Formula; Symmetry; Case; Method; Remark; Result; experiment
hexagonal Ti₇V; P6̄m2, No. 187; (0001) biaxial strain, ε = +2%; PBE; -; density of states within about 0.2 eV of the Fermi energy 1.356 states/eV per atom; -
fcc copper; -; -; PBEsol; -; "density of states within about 0.2 eV of the Fermi energy 0.299 states/eV per atom; avg. Fermi velocity v_F 10.94 10⁵ m/s; Hill shear modulus 58.82 GPa; E_VRH 157.8 GPa; Hill-averaged Poisson ratio 0.341; polycrystalline longitudinal sound velocity 5.146 km/s"; shear modulus = 46 GPa (fcc), Young's modulus = 117 GPa (fcc), Poisson's ratio = 0.33 (polycrystal, cast), longitudinal speed of sound = 5 km/s (298 K)
IrPd2Au3; C2/m; -; PBEsol; -; density of states within about 0.2 eV of the Fermi energy 0.939 states/eV per atom; -
Ta3W2C5; R-3m; at 6 GPa; PBEsol; doubtful; density of states within about 0.2 eV of the Fermi energy 0.319 states/eV per atom; -
B2 AuZn; Pm-3m; -3.6% biaxial strain in the (001) plane, other dimensions held; PBEsol; -; "density of states within about 0.2 eV of the Fermi energy 0.221 states/eV per atom; avg. Fermi velocity v_F 15.44 10⁵ m/s; E_strained − E_unstrained 42.68 meV/atom; average in-plane normal stress (+ tensile, − compressive) -13.16 GPa"; -
cubic germanium; Ia3̄, No. 206; -; LDA; -; density of states within about 0.2 eV of the Fermi energy 0.189 states/eV per atom; -
tetragonal Ni₂NH; P4̄m2, No. 115; 8 GPa; PBE; doubtful; density of states within about 0.2 eV of the Fermi energy 0.289 states/eV per atom; -
tetragonal NaLaIrO₄; I4mm, No. 107; -; rSCAN; -; density of states within about 0.2 eV of the Fermi energy 0.517 states/eV per atom; -